Computed values

With PBEsol, we obtain for AlGa4PAs4 in R3m a m_e* of 0.06 m_0.

Calculations on NaBiO3 in R3c (started as R3c) with PBEsol yield a m_e* of 0.66 m_0.

With PBEsol, we obtain for NbTa2K3O9 in P4/mmm (under +6.75% shear between [100] and [001]) a m_e* of 0.40 m_0.

Calculations on ZnCdTe2 in P3m1 (+1% equibiaxial strain in (0001)) with GLLB-SC yield a m_e* of 0.09 m_0.

With PBEsol, we obtain for AlGaSc2O6 in P-6m2 a m_e* of 0.54 m_0.

With WC, we obtain for CuNbO3 in R-3c a m_e* of 0.50 m_0.

With WC, we obtain for Mg2SSe in P4/mmm (under uniaxial strain of +1.5% in the [110] direction) a m_e* of 0.31 m_0.

With PBE, we obtain for Ga5AlP6 in Cm (-3% uniaxial strain along [010]) a m_e* of 0.34 m_0.

With r2SCAN+D3(BJ), we obtain for Al2GaSbAs2 in I-4m2 (under 4 GPa) a m_e* of 0.35 m_0.

Calculations on GaBiO3 in R3c with PBEsol yield a m_e* of 0.61 m_0.

Calculations on Ti2PbBaO6 in I4mm (-0.8% equibiaxial strain in (001)) with PBEsol (remark: doubtful) yield a m_e* of 0.68 m_0.

Calculations on TaLaO4 in P2/c with r2SCAN+rVV10 yield a m_e* of 1.58 m_0.